Simulation summary

Compound	System	Functional	Remark	Result
Ni3S2 (01-12) [R32] on AlGa3N4 (010) [Cm] [wurtzite (11-20)]	-	r2SCAN+rVV10 with HSE06 band edges	this method failed a lab check: a barrier's change between two metals on one substrate	electron barrier 1.65 eV; hole barrier 2.09 eV
Fm-3m Au(111) on Fm-3m K2Pt(111)	-	r2SCAN+rVV10 with HSE06 band edges	this method failed a lab check: a barrier's change between two metals on one substrate	electron barrier 0.80 eV; hole barrier 1.02 eV
Eu/Ge (100) Schottky junction	-	r2SCAN with HSE06 band edges	-	electron barrier 0.27 eV; hole barrier 0.38 eV
Ni (111)–rutile-type ZnF2 (100) interface	-	r2SCAN+rVV10 with HSE06 band edges	-	electron barrier 1.91 eV
monolayer h-BN/PtTe2 interface	-	r2SCAN+rVV10 with HSE06 band edges	-	electron barrier 3.15 eV; hole barrier 2.47 eV
Ni3Ge/ZnS (110) Schottky junction	-	r2SCAN with HSE06 band edges	this method failed its lab check	electron barrier 1.35 eV; hole barrier 2.00 eV
P63mc MoN(10-10) on P-43m Cu3NbS4(100)	-	r2SCAN+rVV10 with HSE06 band edges	this method failed a lab check: a barrier's change between two metals on one substrate	electron barrier 1.12 eV; hole barrier 1.46 eV
Co2Si/β-Ga2O3 (010) Schottky junction	-	r2SCAN with HSE06 band edges	this method failed its lab check	electron barrier 0.76 eV; hole barrier 3.43 eV
B impurity on the Si site at the interface between C54-phase TiSi2(311) and Si(111)	incorporated dose: 1.3x10^14 at/cm2	HSE06 hybrid DFT	another sort of site lies lower; a nearly equal site gives another shift; a lone dopant may differ; an idealized interface; the same calculation in r2SCAN failed its lab check	electron barrier 0.56 eV; hole barrier 0.59 eV
Pt7Cu/AlSb (110) Schottky junction	-	r2SCAN with HSE06 band edges	this method failed its lab check	electron barrier 0.95 eV; hole barrier 0.62 eV
MoN/c-BN (001) Schottky junction	-	r2SCAN with HSE06 band edges	this method failed its lab check	electron barrier 3.65 eV; hole barrier 2.13 eV
HoS (100) [Fm-3m] on Bi2Al4O9 (010) [Pbam]	-	r2SCAN+rVV10 with HSE06 band edges	this method failed a lab check: a barrier's change between two metals on one substrate; 4f levels left out	electron barrier 0.65 eV; hole barrier 3.21 eV